Calculated properties

gallium zinc oxide (amorphous, 1 Ga per 2 Zn), O atom (bonded to 1 Ga and 3 Zn; 3.43 Å from the defect) at an O vacancy (charge 0; the missing O was bonded to 1 Ga and 2 Zn; nearest metals Ga at 1.5 Å, Zn at 1.6 Å, Zn at 2.0 Å, Ga at 3.1 Å and Zn at 3.6 Å); DFT (r2SCAN) (remark: not checked against measurements; a learned potential made the glass; with the core hole its sign may differ); initial-state O 1s binding-energy shift (relative to its element's mean in the defect-free film): 0.30 eV; initial-state O 1s binding-energy shift (relative to the same atom without the defect): 0.15 eV
O-site N dopant in amorphous InGaZnO (In/Ga/Zn = 1/3/2), mean of the values at the individual sites; HSE06 (relaxed in HSE06) (remark: a learned potential made the glass; not checked against measurements, and a related check on crystals missed); transition level below conduction band (+1/0): 1.17 eV; transition level below conduction band (0/-1): 1.19 eV; transition level above valence band (+1/-1): 1.66 eV; transition level above valence band (+1/0): 1.71 eV; transition level above valence band (0/-1): 1.69 eV
Os2Al3 [I4/mmm], Os self-interstitial (Os_{i}); r2SCAN + defect scattering theory (remark: not checked against measurements; spin-orbit coupling would change it; another form has nearly the same energy); residual resistivity in the dilute limit (averaged over directions): 99.1 μΩ cm per at.%; residual resistivity in the dilute limit (along a): 52.2 μΩ cm per at.%; residual resistivity in the dilute limit (along c): 193 μΩ cm per at.%
bare NiSi(010), in the setting Pnma, whose b is the shortest axis, C atom (in CH3Cl2Si; bonded to 3 H and Si) of reacted SiMeCl3 (split into CH3Cl2Si (on Ni and Si) and Cl (on Si)), coverage 0.89 per nm²; r2SCAN ΔSCF on r2SCAN+rVV10 geometries (remark: its lab check passed, but had no case like this; the thin slab distorts; the surface is metastable, as it has a lower form; other products may be lower); core-level C 1s binding energy (from the Fermi level, calibrated to one measured line): 284.30 eV
indium zinc oxide (amorphous, 1 In per 5 Zn), Zn atom (neighbours O at 1.96, 2.00 and 2.01 Å; H at 1.70 Å; nearest metal Zn at 2.87 Å; 1.7 Å from the defect) at an O vacancy holding one H (charge +1; as H on metal; the missing O was bonded to 1 In and 4 Zn; nearest metals Zn at 1.8 Å, Zn at 2.2 Å, In at 2.2 Å, Zn at 2.6 Å and Zn at 2.7 Å); LAK on r2SCAN geometries (remark: such values missed their lab check; a learned potential made the glass); quadrupole coupling C_Q of ⁶⁷Zn: -14.5 MHz; field-gradient asymmetry η: 0.71
B-doped wurtzite Al0.75Sc0.25N with B on 8.33% of cation sites, (0001)-oriented film at -1% biaxial strain, single Al32Sc12B4N48 special quasirandom structure; DFT-LDA (remark: the same calculation in r2SCAN+rVV10 missed its lab check); electromechanical coupling kt²: 15.4 %
conversion of adsorbed CCHCHCO and adsorbed oxygen into adsorbed CCCHCO and adsorbed OH on W(110); harmonic transition-state theory on rev-vdW-DF2 (remark: this method missed its lab check on barriers; the barrier may be too low, as DFT didn't follow the whole path); log10 of the forward rate constant in s⁻¹ (200 °C, per site at unit coverages): -9.0; log10 of the forward rate constant in s⁻¹ (300 °C, per site at unit coverages): -5.1; log10 of the forward rate constant in s⁻¹ (400 °C, per site at unit coverages): -2.4; log10 of the backward rate constant in s⁻¹ (300 °C, per site at unit coverages): 5.6
Sc-doped wurtzite AlN with Sc on 50% of cation sites, (0001) film biaxially strained by 0%, one Al24Sc24N48 SQS, P reversal in 48 f.u., lowest path found, path unconstrained; r2SCAN+rVV10 (remark: not checked against measurements); switching barrier: 37.8 meV per formula unit
bare m-HfO2(-111) surface, one impact of a neutral 5 eV O atom, incident along the normal, on a line that passes 0.80 Å from O 1.2 Å below the top and 1.59 Å from Hf 1.2 Å below the top, slab at 0 K; r2SCAN molecular dynamics (remark: not checked against measurements; one trajectory, not a mean); relaxed depth of the O that stays (below the host's highest atom, negative above it): 0.200 Å; number of the slab's bonds left broken (between the atoms that remain, after relaxing): 0.00
rutile GeO2 [P42/mnm], As on Ge's site, charge +1, atom: O with 1 As at 1.83 Å and 2 Ge at 1.91 to 1.97 Å, 1.8 Å from the defect; DFT (r2SCAN); Bader charge of O (ground state): -1.23 e; change in the Bader charge of O (from the perfect crystal): 0.06 e
gas-phase reaction Zr(OMe)4(PMe3) → Zr(OMe)4 + PMe3; a collision-limit estimate on ωB97M-V//PBE0-D3(BJ) (remark: not checked against measurements; at the collision or kT/h limit); log10 of an upper bound on the high-pressure rate constant in s⁻¹ (300 °C): 13.1
L12 LuGa3, r2SCAN-relaxed structure; DFT (PBEsol); ballistic conductance per area (across the (001) plane): 0.821 ×10¹⁵ S/m²; ballistic conductance per area (across the (110) plane): 0.822 ×10¹⁵ S/m²; ballistic conductance per area (across the (111) plane): 0.807 ×10¹⁵ S/m²
an isolated pair of neutral Ni and Ge atoms, lowest electronic state found, positive if the Ge end is positive; scalar-relativistic r2SCAN; dipole moment (2 Å apart): -0.69 D
freestanding (100)-oriented HfO2 thin film 6 cation layers thick, cut from the ferroelectric orthorhombic Pca2_1 phase, polar axis c, 1×2 cell, bare, doped with 2 La for Hf and 1 O vacancy per 51 Å² cell, dopants in the middle layers; r2SCAN on r2SCAN+rVV10 geometries (remark: not checked against measurements; the doped film is only metastable); solution energy (taking up hexagonal La2O3 and giving off monoclinic HfO2): 0.940 eV per La; magnitude of the change on doping in the vacuum-level step: 0.80 eV
amorphous InGaZnO4 with a low mass density of 5.53 g cm⁻³, O atom (neighbours Ga at 1.83 Å (which has 4 O), Zn at 1.91 Å (3 O), Zn at 1.91 Å (4 O); 2.93 Å from the defect) at an O vacancy holding two H (charge +1; as two H on metals; the missing O was bonded to 1 Ga and 2 Zn; nearest metals Zn at 1.8 Å, Ga at 2.2 Å, Zn at 2.5 Å, Zn at 3.3 Å and Ga at 3.7 Å); DFT (r2SCAN) (remark: a learned potential made the glass; the structure isn't a minimum in HSE06; this form is never the stable one in HSE06); isotropic ¹⁷O hyperfine coupling: -8.9 MHz; principal ¹⁷O hyperfine value (smallest in size): 3.9 MHz; principal ¹⁷O hyperfine value (middle in size): 4.2 MHz; principal ¹⁷O hyperfine value (largest in size): -34.6 MHz
reaction Ir(EtCp)* + H* → Ir* + EtCpH* on Ir(211), EtCpH: 1-ethylcyclopentadiene; harmonic transition-state theory on rev-vdW-DF2 (remark: this method missed its lab check on barriers; the saddle is only one stage's, and another may be higher; DFT didn't follow the whole path); log10 of the forward rate constant in s⁻¹ (200 °C, per site at unit coverages): -2.1; log10 of the forward rate constant in s⁻¹ (300 °C, per site at unit coverages): 0.6; log10 of the forward rate constant in s⁻¹ (400 °C, per site at unit coverages): 2.6; log10 of the backward rate constant in s⁻¹ (300 °C, per site at unit coverages): 4.9
Si(100)-(2×1):H with one H per dimer atom, reaction Mo(C6H6)2 → Mo(C6H6)* + C6H6, 1.18 nm² surface unit cell; HSE06-D3(BJ)//r2SCAN+rVV10 (remark: not checked against measurements; other bonds change too); desorption energy of the gaseous product: 0.48 eV
4H polytype of SiC (P6₃mc) with aluminum substituted for 2.78% of its carbon atoms (1.3×10²¹ dopants per cm³), dopants: neutral and periodic, site: quasi-cubic, neighbors: 4 Si, lattice: undoped r2SCAN, site symmetry: 3m, SOC: off; HSE06 on r2SCAN geometries (remark: not checked against measurements; another form is close in energy, and other methods may prefer it; one dopant per cell can't show mixed charge states); number of free carriers per dopant in the host's bands: 0.00
the reaction Al(CH3CH(CH2)CH3)3* + TiBr4* → Al(CH3CH(CH2)CH3)3Br* + TiBr3* on Al-terminated Al3Ti(110); harmonic transition-state theory on r2SCAN+rVV10//rev-vdW-DF2 (remark: the same calculation in rev-vdW-DF2 missed its lab check on barriers; may include the slab's own magnetism; the program warned about an electronic state); log10 of the forward rate constant in s⁻¹ (200 °C, per site at unit coverages): 7.0; log10 of the forward rate constant in s⁻¹ (300 °C, per site at unit coverages): 8.2; log10 of the forward rate constant in s⁻¹ (400 °C, per site at unit coverages): 9.0; log10 of the backward rate constant in s⁻¹ (300 °C, per site at unit coverages): 8.5
adsorbed SiF2 on the clean (001) surface of C54-TiSi2, intact molecule, surface coverage 0.64 nm^-2; optB88-vdW (remark: the thin slab distorts; the surface is metastable, as it has a lower form; a bond of the surface opens); shortest bond from adsorbate F to surface Ti: 2.16 Å
dipolar dissociation (DD) channel e⁻ + BCl(OH)2 → Cl⁻ + [B(OH)2]⁺ + e⁻ (gas phase); r2SCAN-D4//ωB97X-D3(BJ) (remark: not checked against measurements); thermochemical threshold energy at 0 K: 8.45 eV
niobium arsenide [I4_1md], free-standing (001) slab, 1.77 nm thick,, thickness: 12 atomic layers, surfaces: nonequivalent, top termination: Nb; DFT (r2SCAN) (remark: this method missed its lab check on elements' work functions; magnetic here, unlike the bulk, perhaps spuriously); work function (mean of the top and bottom faces): 4.44 eV
amorphous phase of In-Ga-Zn-O with 5:1:3 cation stoichiometry, O atom (bonded to 3 In and 1 Zn; 2.80 Å from the defect) at an O vacancy (charge 0; the missing O was bonded to 4 In; nearest metals In at 1.7 Å, In at 1.9 Å, In at 2.1 Å, In at 2.6 Å and Zn at 3.2 Å); DFT (r2SCAN) (remark: such values missed their lab check; a learned potential made the glass; it may ionize in a larger cell); quadrupole coupling C_Q of ¹⁷O: 2.38 MHz; field-gradient asymmetry η: 0.25
amorphous In-Ga oxide (In:Ga = 1:5), O atom (bonded to 1 In and 2 Ga; 3.11 Å from the defect) at an O vacancy holding one H (charge +1; as H on metal; the missing O was bonded to 1 In and 2 Ga; nearest metals Ga at 1.8 Å, In at 2.2 Å, Ga at 2.3 Å, Ga at 3.4 Å and Ga at 3.7 Å); HSE06 on r2SCAN geometries (remark: such values missed their lab check; a learned potential made the glass); quadrupole coupling C_Q of ¹⁷O: 4.89 MHz
reaction Al(Me-amd)(CH3)* → Al(Me-amd)* + CH3* on Co(0001), Me-amd: N,N'-dimethylacetamidinate; harmonic transition-state theory on r2SCAN+rVV10//rev-vdW-DF2 (remark: the same calculation in rev-vdW-DF2 missed its lab check on barriers); log10 of the forward rate constant in s⁻¹ (200 °C): -8.4; log10 of the forward rate constant in s⁻¹ (300 °C): -5.2; log10 of the forward rate constant in s⁻¹ (400 °C): -3.0; log10 of the backward rate constant in s⁻¹ (300 °C, per site at unit coverages): -6.8
an isolated pair of neutral Si and Sn atoms, lowest electronic state found, classical scattering by the repulsive part of the potential, by centre-of-mass energy; scalar-relativistic MP2 (remark: not checked against measurements; the basis may hold a barely bound electron too tightly); momentum-transfer cross section (at 3000 eV): 0.584 Å²
amorphous phase of In-Ga-Zn-O with 3:1:2 cation stoichiometry, In atom (bonded to 6 O; 2.62 Å from the defect) at interstitial H (charge +1; as a hydroxyl; nearest metals Zn at 2.3 Å, Zn at 2.5 Å, Zn at 2.5 Å, In at 2.6 Å and In at 2.7 Å); HSE06 on r2SCAN geometries (remark: such values missed their lab check, which had only other elements; a learned potential made the glass); quadrupole coupling C_Q of ¹¹⁵In: -141 MHz
diniobium nitride [P-31m], vacancy-mediated migration of Ni, occupying the Nb lattice site, associated with a missing Nb atom; DFT (r2SCAN); Bader charge of Ni (at the transition state): -0.03 e; magnetic moment of Ni (at the transition state): 0.0 μB; relaxation volume (at the transition state): -6.4 Å³; shortest Ni-N distance (at the transition state): 1.96 Å
clean (10-10) surface of AlN, P atom (bonded to 3 H, and to Al of the surface) of intact adsorbed PH3, adsorbed at a surface density of 1.08 × 10¹⁴ per cm²; HSE06 ΔSCF on r2SCAN+rVV10 geometries (remark: not checked against measurements); core-level P 2p3/2 binding-energy shift (relative to P bonded to 3 H in gaseous PH3): -0.26 eV
dissociative electron attachment to gas-phase C2F3Br yielding CFBrCF⁻ + F, parent molecule: bromotrifluoroethylene; ωB97M-V//ωB97X-D3(BJ) (remark: not checked against measurements); thermochemical threshold energy at 0 K: 2.83 eV
amorphous phase of In-Ga-Zn-O with 1:2:1 cation stoichiometry, Ga atom (bonded to 5 O; 2.72 Å from the defect) at an O vacancy (charge 0; the missing O was bonded to 1 Ga and 3 Zn; nearest metals Zn at 1.5 Å, Zn at 1.6 Å, Zn at 1.6 Å, Ga at 2.7 Å and In at 3.5 Å); LAK on r2SCAN geometries (remark: such values missed their lab check; a learned potential made the glass); quadrupole coupling C_Q of ⁷¹Ga: 25.3 MHz
Ag_5 on clean Ta-terminated θ-TaN(0001), no reaction with the surface; DFT (PBEsol) (remark: the same calculation in r2SCAN+rVV10 missed its lab check); energy of the heaped or upright form less the flat-lying form: 1.12 eV